Simulation summary

compound  symmetry  system  theory  remark  result
the gas-phase silylation IrCp(CO)2 + SiH4 → Ir(SiH3)(CO)2 + CpH  -  -  ωB97X-D3(BJ)  -  S(TS) − ΣS(isolated starting reactants) at 298 K and 1 bar for step 2 of 2 on the singlet path -139.0 J/(mol K); zero-point energy contribution to the transition-state enthalpy relative to the separated reactants (singlet pathway, step 2 of 2) -1.7 kJ/mol
HNEt2 adsorbed on β-Si3N4(0001) with 6.0 NH2 and 6.0 NH per nm²  -  coverage 0.67 per nm², intact  r2SCAN+rVV10  -  substrate deformation energy E_def,sub 0.01 eV; energy cost of distorting the adsorbate from its free geometry to its adsorbed geometry 0.01 eV; interaction energy of the strained adsorbate and surface in the distortion/interaction analysis -0.51 eV; nonlocal dispersion contribution to the adsorption energy -0.26 eV
Ti2AlN  P63/mmc, No. 194  Si diffusion by exchange with a vacancy, substitutional on the Al site, paired with V_Al  optB86b-vdW on r2SCAN geometries  not checked against measurements  binding energy of the solute–vacancy pair (positive values mean binding) 0.15 eV
the reaction Al(CH3)Cl2* → AlCl2* + CH3* on Al/Co-terminated CoAl(110)  -  -  harmonic transition-state theory on optB88-vdW//rev-vdW-DF2  the same calculation in rev-vdW-DF2 missed its lab check on barriers  log₁₀ of the forward rate constant kf (s⁻¹) at 200 °C 5.9; log₁₀ of the forward rate constant kf (s⁻¹) at 300 °C 6.9; log₁₀ of the forward rate constant kf (s⁻¹) at 400 °C 7.7; log10 of the backward rate constant in site⁻¹ s⁻¹ at 300 °C and unit coverages 5.4; log10 of the fraction of gas-phase collisions with the surface that lead to reaction at 300 °C 0.0
amorphous InZnO_x (In/Zn = 2/1)  -  In atom (neighbours O at 2.10, 2.14, 2.18, 2.30 and 2.50 Å; H at 1.83 Å; nearest metal In at 3.17 Å; 1.83 Å from the defect) at an O vacancy holding two H (charge +2; as one H on metal and a hydroxyl; the missing O was bonded to 4 In; nearest metals In at 2.1 Å, In at 2.2 Å, In at 2.7 Å, In at 3.1 Å and In at 3.5 Å)  LAK ΔSCF on r2SCAN geometries  not checked against measurements; a learned potential made the glass; without the cell's charged background, about 0.2 eV higher per unit of positive charge  indium 3d core-level binding energy minus its mean value in the film without defects 0.04 eV
monoclinic gallia  -  point defect As_O, charge +2, spin 1/2, on the O site with 3 Ga at a mean 1.91 Å, about C1 symmetry, nucleus: O with 4 Ga at 1.89 to 2.14 Å, 3.03 Å from the atom with the most spin  PBEsol on HSE06 geometries  this charge is never the stable one  ¹⁷O A_iso -14.9 MHz; A_dip(¹⁷O) (A∥ = A_iso + 2A_dip) -5.72 MHz; ¹⁷O quadrupole coupling constant -2.60 MHz; spin-up minus spin-down electron count in the atom's Voronoi cell 0.039 electrons
the gas-phase ion-pair formation e⁻ + CoO(OH) → CoO⁺ + OH⁻ + e⁻  -  -  ωB97M-V//ωB97X-D3(BJ)  not checked against measurements  reaction threshold energy from thermochemistry at 0 K 10.80 eV
bare TiN(100)  -  O atom (bonded to S, and to Ti of the surface) of intact adsorbed MeSO3H, coverage 0.86 per nm²  r2SCAN+rVV10  at best metastable, as a reacted form is lower  bond length d(O-S) 1.44 Å; adsorbate–surface O–Ti bond length 2.34 Å; height along the surface normal, measured from the adsorbate-free slab's topmost heavy atom 2.2 Å
dual cation-doped m-Hf0.5Zr0.5O2 (P21/c) with Al on 6.25% and Gd on 6.25% of cation sites and charge-compensating vacancies on 3.12% of O sites  -  no applied stress, one SQS realization with cell contents Hf14Zr14Al2Gd2O62  r2SCAN+rVV10  a more distorted form of the stress-free monoclinic phase is lower  effective coordination number (ECN) of Gd 6.8; average bond length of Gd 2.287 Å; effective coordination number (ECN) of O 3.3; average bond length of O 2.115 Å
reaction [Ge(C3H2O4)(OH)3(H2O)]⁻(aq) ⇌ [Ge(C3H2O4)(OH)4]²⁻(aq) + H⁺(aq)  -  ligand, in any protonation state: malonate  ωB97M-V/SMD//B3LYP-D4 with 12 explicit outer waters plus a DLPNO-CCSD(T) correction found without them  the same calculation in ωB97M-V/SMD missed its lab check; the method's mean absolute error on like measurements is 1.9 log units; a species often fell apart among outer waters  dissociation constant (pKa, 25 °C) 4.1
gas-phase electron-impact dissociative ionization e + MoCl2(CO) → MoCl(CO)⁺ + Cl + 2e  -  -  CCSD(T)//ωB97X-D3(BJ)  not checked against measurements; a ground state's spin is unsure  reaction threshold energy from thermochemistry at 0 K 11.53 eV
[Mn(OH)3(H2O)]⁻(aq)  -  distorted tetrahedral, sextet  B3LYP-D4/C-PCM with no outer waters  -  d(O–H) of the most positively charged hydrogen 0.971 Å; zero-point energy correction 151.0 kJ/mol; Mn coordination number 4
the reaction CH3NC(CH2)NCH2* → CH3NCCH2* + CH2N* on Si-terminated MnP-type RhSi(011) (axes b < a < c)  -  -  harmonic transition-state theory on optB88-vdW//rev-vdW-DF2  the same calculation in rev-vdW-DF2 missed its lab check on barriers  log₁₀ of the forward rate constant kf (s⁻¹) at 200 °C 6.6; log₁₀ of the forward rate constant kf (s⁻¹) at 300 °C 8.0; log₁₀ of the forward rate constant kf (s⁻¹) at 400 °C 8.9; log10 of the backward rate constant in site⁻¹ s⁻¹ at 300 °C and unit coverages 5.5
zinc-blende gallium(III) arsenide  -  (As_Ga–Be_Ga) defect complex, charge state -1, Cs symmetry  r2SCAN  -  mean bond length d_Be–As from the defect Be to its 4 nearest As atoms (64-atom host supercell, 1×1×1 k-mesh) 2.299 Å; total spin moment m_spin 0 μ_B
free-standing Hf0.5Zr0.5O2 slab (parent phase: polar orthorhombic Pca21, orientation: (001), cation layers: 6)  -  2 F in place of one O at a substitution density of 1 per 26 Å² on each surface, polar axis [001], Hf and Zr occupying alternate planes, face polarity assigned from the original cut  r2SCAN+rVV10  not checked against measurements; the film left that phase as it relaxed, and what it became depends on the search; the k-mesh can miss a band edge  ionization potential (IP) on the positive-polarization side 7.69 eV; ionization potential of the negatively polarized surface 7.85 eV; EA of the positively polarized surface 3.56 eV; electron affinity (EA) on the face with negative polarisation charge 3.72 eV; computed band gap (counting any surface states) 4.12 eV
hydrogen-covered silicon (001) 2×1 surface  -  reaction BCl3(g) + H* → BCl2* + HCl(g) (exchange with a surface group; the two bonds swap partners) at a surface Ge atom next to Ge, 2.36 nm² slab cell  r2SCAN+rVV10  not checked against measurements  activation energy from the adsorbed state 1.37 eV; apparent activation energy (TS relative to the separated reactants) 1.11 eV; ΔE‡_rev (adsorbed products) 0.74 eV; energetic span of the reaction path, desorption included (largest rise from any state to a later one) 1.37 eV